DFT results

We ran PBEsol+U on EuWO4 (space group I41/a) (remark: on the crystal relaxed again in that, with a U of 8.8 eV on Eu and 6.2 eV on W) and found that its static k value is 10.2. When it is measured, the static permittivity is 7.3 (scheelite type, at 450 kHz).